Calculated properties

| formula | case | theory | remark | thermochemical threshold E$_{th}$(0 K) [eV] |
|---|---|---|---|---|
| gas-phase ion-pair formation e⁻ + AlCl2(hmds) → AlCl2⁻ + hmds⁺ (rearranged) + e⁻ | hmds: bis(trimethylsilyl)amido | B2GP-PLYP-D3(BJ)//ωB97X-D3(BJ) | not checked against measurements | 8.22 |
| electron-impact ion-pair formation SbCl$_{3}$(THF) → SbCl$_{2}$(THF)⁺ + Cl⁻ in the gas phase | thf: tetrahydrofuran | ωB97M-V//ωB97X-D3(BJ) | not checked against measurements | 6.24 |
| gas-phase dissociative electron attachment e⁻ + YEt2(NH2) → YEt(NH2)⁻ + C2H5 | - | CCSD(T)//ωB97X-D3(BJ) | not checked against measurements | 1.74 |
| gas-phase dissociative ionization e⁻ + GaMe2(hmds) → GaMe(hmds) + CH3⁺ + 2 e⁻ | hmds: bis(trimethylsilyl)amido | PBE0-D3(BJ)//ωB97X-D3(BJ) | not checked against measurements | 13.12 |
| Cl atom elimination from MoCl$_{5}$(NiPr$_{2}$) upon gas-phase electron capture to leave the MoCl$_{4}$(NiPr$_{2}$)⁻ anion | - | PBE0-D3(BJ)//ωB97X-D3(BJ) | not checked against measurements | -2.20 |
| the gas-phase ion-pair formation e⁻ + YCp2(SiH3) → YCp(SiH3)⁺ + Cp⁻ + e⁻ | - | r2SCAN-D4//ωB97X-D3(BJ) | not checked against measurements | 8.36 |
| gas-phase ion-pair formation e⁻ + MgCpCl → MgCl⁺ + Cp⁻ + e⁻ | - | CCSD(T)//ωB97X-D3(BJ) | not checked against measurements | 9.55 |
| gas-phase dissociative ionization e⁻ + GeMe3Et → GeMe2Et⁺ + CH3 + 2 e⁻ | - | CCSD(T)//ωB97X-D3(BJ) | not checked against measurements | 9.72 |